At the r2SCAN+rVV10 level, Na3Sr3Sb2P (space group P-62m) shows a density of states effective mass for electrons of 0.53 m₀, an effective density of states for electrons at T = 300 K of 9.8e+18 cm^-3, an energy offset of the second conduction band from the first of 0.14 eV, a mh* of 0.38 m₀, a hole DOS effective mass of 0.72 m₀ and an effective density of states for holes at T = 300 K of 1.5e+19 cm^-3.
At the r2SCAN+U+rVV10 level, K3Mo2Br9 (space group P63/m, hexagonal) shows a density of states effective mass for electrons of 2.6 m₀, an effective density of states for electrons at T = 300 K of 1e+20 cm^-3, an energy distance to the next-lowest conduction band with the same spin orientation of 0.00 eV, a mh* of 5.5 m₀, a hole DOS effective mass of 7.0 m₀ and an effective density of states for holes at T = 300 K of 4.6e+20 cm^-3.
According to r2SCAN+rVV10, Cs2PtI2Cl4 (space group I4/mmm, tetragonal) has a density of states effective mass for electrons of 0.37 m₀, an effective density of states for electrons at T = 300 K of 5.6e+18 cm^-3, an energy offset of the second conduction band from the first of 1.71 eV, a mh* of 0.097 m₀, a hole DOS effective mass of 2.0 m₀ and an effective density of states for holes at T = 300 K of 7.2e+19 cm^-3.
At the r²SCAN level, Tl4PuO5 (space group I4/m, tetragonal) shows a density of states effective mass for electrons of 6.4 m₀, an effective density of states for electrons at T = 300 K of 4e+20 cm^-3, an energy distance to the next-lowest conduction band with the same spin orientation of 0.03 eV, a mh* of 4.0 m₀, a hole DOS effective mass of 4.5 m₀ and an effective density of states for holes at T = 300 K of 2.4e+20 cm^-3.
At the r2SCAN+rVV10 level, FrAuPo2 (space group P4/mbm, tetragonal) shows a density of states effective mass for electrons of 3.0 m₀, an effective density of states for electrons at T = 300 K of 1.3e+20 cm^-3, an energy offset of the second conduction band from the first of 0.00 eV, a mh* of 1.0 m₀, a hole DOS effective mass of 3.3 m₀ and an effective density of states for holes at T = 300 K of 1.5e+20 cm^-3.
At the r2SCAN+rVV10 level, Tl3Ce3HfS8 (space group R-3m, rhombohedral) shows a density of states effective mass for electrons of 0.94 m₀, an effective density of states for electrons at T = 300 K of 2.3e+19 cm^-3, an energy distance to the next-lowest conduction band with the same spin orientation of 0.27 eV, a hole DOS effective mass of 24 m₀, an effective density of states for holes at T = 300 K of 3e+21 cm^-3 and an energy offset ΔE to the next same-spin valence band of 0.02 eV.
According to r2SCAN+rVV10, C20H20CuF6N4P (space group I-4) has a density of states effective mass for electrons of 3.9 m₀, an effective density of states for electrons at T = 300 K of 1.9e+20 cm^-3, an energy offset of the second conduction band from the first of 0.03 eV, a hole DOS effective mass of 21 m₀, an effective density of states for holes at T = 300 K of 2.4e+21 cm^-3 and an energy spacing of the two uppermost valence bands of 0.07 eV.
According to r²SCAN, ZnScRhO4 (space group Imma, orthorhombic) has a density of states effective mass for electrons of 0.61 m₀, an effective density of states for electrons at T = 300 K of 1.2e+19 cm^-3, an energy offset of the second conduction band from the first of 0.76 eV, a mh* of 2.1 m₀, a hole DOS effective mass of 2.1 m₀ and an effective density of states for holes at T = 300 K of 7.7e+19 cm^-3.
At the r²SCAN level, KPaO2Se (space group P4mm, tetragonal) shows a density of states effective mass for electrons of 11 m₀, an effective density of states for electrons at T = 300 K of 8.7e+20 cm^-3, an energy offset of the second conduction band from the first of 0.03 eV, a mh* of 1.2 m₀, a hole DOS effective mass of 2.2 m₀ and an effective density of states for holes at T = 300 K of 8.2e+19 cm^-3.
According to r2SCAN+rVV10, CsGd2CuS4 (space group Cmcm, orthorhombic) has a density of states effective mass for electrons of 0.96 m₀, an effective density of states for electrons at T = 300 K of 2.3e+19 cm^-3, an energy distance to the next-lowest conduction band with the same spin orientation of 0.00 eV, a mh* of 2.3 m₀, a hole DOS effective mass of 4.0 m₀ and an effective density of states for holes at T = 300 K of 2e+20 cm^-3.
At the r2SCAN+U level, Mg2InMoO6 (space group P1, triclinic) shows a density of states effective mass for electrons of 0.96 m₀, an effective density of states for electrons at T = 300 K of 2.3e+19 cm^-3, an energy distance to the next-lowest conduction band with the same spin orientation of 0.63 eV, a separation between Ec↑ and Ec↓ of 0.56 eV, a mh* of 9.6 m₀ and a hole DOS effective mass of 9.8 m₀.
According to r²SCAN, K2Zr3OF12 (space group R-3m, rhombohedral) has a density of states effective mass for electrons of 29 m₀, an effective density of states for electrons at T = 300 K of 3.8e+21 cm^-3, an energy offset of the second conduction band from the first of 0.00 eV, a mh* of 45 m₀, a hole DOS effective mass of 22 m₀ and an effective density of states for holes at T = 300 K of 2.6e+21 cm^-3.